Formula  Space group  Case  Method  Remark  Result
low quartz (silicon dioxide)  -  C atom occupying a Si lattice site adjacent to interstitial Li, charge +1, atom: Li with 4 O at 1.95 to 2.03 Å and 1 C at 2.50 Å, part of the defect  r2SCAN ΔSCF  such values missed their lab check, which had only other elements  Li 1s core-level binding energy shift relative to interstitial Li in charge state +1 0.05 eV; Li 1s BE shift due to initial-state effects, relative to the Li_i defect at q = +1 -0.01 eV; final-state contribution to the Li 1s core-level shift relative to interstitial Li in charge state +1 0.06 eV
the gas-phase dissociation HfCpH3 → HfH3 + Cp  -  -  PBE0-D3(BJ)//ωB97X-D3(BJ)  not checked against measurements  bond strength (BDE, 0 K) 4.87 eV
Ge (Fd-3m) with B on 1.85% of the Ge sites (8.1×10²⁰ cm⁻³)  -  periodic array of neutral dopants, at the undoped r2SCAN lattice  r2SCAN  not checked against measurements  computed ΔEg from dopant-induced strain only 0.059 eV
antiparallel HfSe2 homobilayer with the stacking sequence AbC AcB  -  site letters run upward, anions uppercase, external field D/ε0 measured along the upward normal, nuclei fixed, step = V_above − V_below in vacuum once the external field's own potential is taken out  r2SCAN+rVV10  not checked against measurements  potential step ΔV under a vertical field of -2 V/nm -1988.7 mV; potential step ΔV under a vertical field of -1 V/nm -964.3 mV; potential step ΔV under a vertical field of -0.4 V/nm -349.9 mV; potential step ΔV under a vertical field of 0 V/nm 59.9 mV; potential step ΔV under a vertical field of 0.4 V/nm 469.8 mV; potential step ΔV under a vertical field of 1 V/nm 1084.7 mV
H scission step AlH3(N(CH3)3)* → AlH2(N(CH3)3)* + H* on the Al termination of Al3Ti(110)  -  -  harmonic transition-state theory on rev-vdW-DF2  this method missed its lab check on barriers  lg(k_fwd/s⁻¹) at 200 °C 13.0; lg(k_fwd/s⁻¹) at 300 °C 13.0; lg(k_fwd/s⁻¹) at 400 °C 13.1; lg(k_rev/s⁻¹) at 300 °C, site-normalised, unit coverages 11.4; log10 γ at 300 °C, γ = reaction probability per gas-surface collision 0.0
amorphous InGaZnO4 (cooled at 270 K/ps)  -  O atom (neighbours Zn at 1.95 Å (which has 3 O), Zn at 2.07 Å (4 O), In at 2.16 Å (5 O), In at 2.20 Å (5 O); 2.7 Å from the defect) at an O vacancy holding two H (charge 0; as two H on metals; the missing O was bonded to 1 In, 1 Ga and 2 Zn; nearest metals Ga at 1.8 Å, Zn at 2.0 Å, In at 2.2 Å, Zn at 2.3 Å and In at 3.6 Å)  LAK ΔSCF on r2SCAN geometries  not checked against measurements; a learned potential made the glass  ΔEB(O 1s) with respect to the pristine-film O average -0.19 eV
the gas-phase dissociative ionization e⁻ + InH3(OH2) → InH3⁺ (as loosely held pieces) + H2O + 2 e⁻  -  -  ωB97M-V//ωB97X-D3(BJ)  not checked against measurements  0 K thermochemical limit for the reaction 10.08 eV
gaseous ClNO  -  name: nitrosyl chloride  ωB97X-D3(BJ)  -  N–O separation 1.131 Å; N–Cl separation 1.928 Å; Cl–N–O valence angle 113 deg
one F atom replacing one O atom in amorphous In-Zn oxide (In:Zn atomic ratio 1:1)  -  n-type limit (EF at the CBM), chemical potentials set by ½F2 and ½O2, original first shell of the O site: Zn at 1.96 Å, In at 2.02 and 2.14 Å  HSE06 (relaxed in HSE06)  a learned potential made the glass; not checked against measurements; one site in one model  formation energy in charge state +1 -1.45 eV; formation energy in charge state -1 0.42 eV
an isolated pair of neutral Sn and Hg atoms  -  lowest electronic state found, relative to the separate atoms  scalar-relativistic Hartree-Fock  not checked against measurements  interatomic potential at 2.6 Å 0.307 eV
ZrO2:Al,Ga (antipolar Pbca, Al = 3.12% of cations, Ga = 3.12% of cations, compensating V_O = 1.56% of O sites)  -  relaxed lattice parameters and positions (zero stress), one Zr30AlGaO63 SQS, no configurational averaging  r2SCAN+rVV10  not checked against measurements  energy referenced to the polar Pca21 structure 3.7 meV per formula unit
silicon (Si)  -  interstitial W  r2SCAN  the spin is unsure; a lower state may be missing  unpaired electron number in the q = +2 state 2; unpaired electron number in the q = +1 state 1; unpaired electron number in the q = 0 state 0.0; W local moment for q = +2 (PAW sphere) 0.75 μB; W local moment for q = +1 (PAW sphere) 0.36 μB
Ti(OiPr)4 adsorbed on β-Si3N4(0001) with 6.0 F and 6.0 NH per nm²  -  associative (non-dissociative) adsorption at 0.67 nm⁻²  r2SCAN+rVV10  -  q_ads (Bader, net) 0.06 e; vacuum level shift upon adsorption -0.81 eV
isolated Mo adatom at an Bi-alloyed close-packed step edge on Mo(110) (Bi in alternate edge sites)  -  -  transition-state theory on RPBE with r2SCAN+rVV10's prefactor  the same calculation in r2SCAN+rVV10 missed its lab check on barriers; the adatom is metastable, as it's lower once it enters or rearranges the surface; the added element's arrangement is assumed  per-path rate constant for adatom hopping on the terrace at 25 °C 2600 s⁻¹; per-path rate constant for adatom hopping on the terrace at 100 °C 160000 s⁻¹; per-path rate constant for adatom hopping on the terrace at 250 °C 1.7e+07 s⁻¹; per-path rate constant for adatom hopping on the terrace at 400 °C 2.3e+08 s⁻¹
titanium disilicide (TiSi2)  Fddd, #70  unsupported nanowire of diameter 0.47 nm with its axis along [100], made, crystal axes a, b, c in increasing length, each repeating unit containing 6 atoms as Ti2Si4  RPBE on rescaled r2SCAN geometries  partly reconstructed from the ideal cut; another spin state competes  maximum magnetic moment per atomic site 1.13 μB; minimum local magnetic moment (negative if antiparallel to the largest) -0.03 μB; net total of the atom-resolved magnetic moments (6-atom cell) 1.59 μB
GaF3(01-12) with a single GaF3 unit added  -  reaction Ga(acac)2* + F* + Sn(acac)2(g) → Ga(acac)3* + SnF(acac)(g) at the added Ga atom (originally bonded to 6 F), surface area of 2.01 nm² per cell  RPBE//r2SCAN+rVV10  not checked against measurements; a state may be metastable; crowded by its periodic images  ligand-uptake reaction energy 1.64 eV